Calculated properties

## first TS on the Sn–O cleavage pathway for attack of HF together with H3O⁺ on the SnO2 model cluster SnF3-OSn(OH)3 in water, 3 further explicit waters, etchant at 1 mol/L, its parts already together, a path on which the metal first binds the new group; at this point: Sn-F forms and H transfer
ωB97M-V/SMD//B3LYP-D4 results
Wiberg bond index (WBI) for the Sn-O bond to the departing group: 0.37
q_IAO(central Sn): 2.08 e
IAO atomic charge on the departing O atom: -0.84 e
Wiberg bond index (WBI) for the incipient Sn–F bond: 0.13